Task: estimate the PET-OMat-S (machine-learned potential) result for tetragonal AgMnZn in P4/nmm.
Answer: formation energy -0.01 eV per atom

Task: estimate the optB86b-vdW result for hexagonal Cu2Hf in P6/mmm (remark: doubtful: it includes the strain energy of another functional's geometry).
Answer: formation energy -0.15 eV per atom

Task: estimate the r²SCAN-L result for tetragonal Cr2Pd5Pt in I4/mmm (remark: not the ground state; doubtful: it includes the strain energy of another functional's geometry).
Answer: formation energy -0.08 eV per atom

Task: estimate the DFT (LDA) result for Al2TeSe4 in I4/m (remark: doubtful: it includes the strain energy of another functional's geometry).
Answer: formation energy -0.59 eV per atom

Q: What does DFT (LDA) give for trigonal AsS2Sc3 in P-3m1 (remark: doubtful: it includes the strain energy of another functional's geometry)?
A: The formation energy is -1.97 eV per atom.

Task: estimate the DFT (r2SCAN) result for triclinic ordered HfPtZn0.75Cd0.25 in P-1.
Answer: formation energy -0.88 eV per atom

Task: estimate the DFT (LDA) result for rhombohedral GaLaNi2 in R-3m (remark: doubtful: it includes the strain energy of another functional's geometry).
Answer: formation energy -0.48 eV per atom

Task: estimate the BEEF-vdW result for a sheet of Hf3SSe2Te3 in R3 (1 layer).
Answer: formation energy -1.05 eV per atom

Q: What does PET-OMAD-S (machine-learned potential) give for hexagonal AuInY in P-62m?
A: The formation energy is -0.81 eV per atom.

Task: estimate the PET-OMAD-S (machine-learned potential) result for orthorhombic Ir2Mo5VZr4 in Amm2.
Answer: formation energy -0.38 eV per atom

Task: estimate the GAM result for monoclinic AgBa2Pb2Zn in C2/m (remark: doubtful: it includes the strain energy of another functional's geometry).
Answer: formation energy 0.00 eV per atom

Q: What does DFT (r2SCAN) give for rhombohedral As2Li4Sr in R-3m?
A: The formation energy is -1.01 eV per atom.

Q: What does optB88-vdW give for hexagonal CoHf3Sb2Ti3 in P-62m?
A: The formation energy is -0.39 eV per atom.

Q: What does r²SCAN+SOC give for tetragonal ordered Zr0.75Ti0.25Rh in P4/mmm (remark: doubtful: it includes the strain energy of another functional's geometry)?
A: The formation energy is -0.79 eV per atom.

Q: What does DFT-PBEsol give for monoclinic Ge6S5Te in Cm?
A: The formation energy is -0.24 eV per atom.

Task: estimate the DFT-PBEsol result for rhombohedral Ca3Ge2Ni7 in R-3m.
Answer: formation energy -0.35 eV per atom